[r²SCAN+U] V0.5Cr1.5WO6 (P42/mnm), random alloy: energy of mixing = -0.3 meV atom⁻¹, regular-solution coefficient of the mixing energy = -0.006 eV per shared site, net spin moment ms = 0.00 μB per atom
[r²SCAN+U] Ni0.375Mg0.625MoO4 (P2/c), random alloy: energy of mixing = 0.9 meV atom⁻¹, net spin moment ms = 0.00 μB per atom
[r2SCAN meta-GGA] Ru0.75Co0.25Si (P213), random alloy: energy of mixing = 19.8 meV atom⁻¹, regular-solution coefficient of the mixing energy = 0.211 eV per shared site, net spin moment ms = 0.13 μB per atom, volume in excess of the Vegard's law prediction = 1.4 %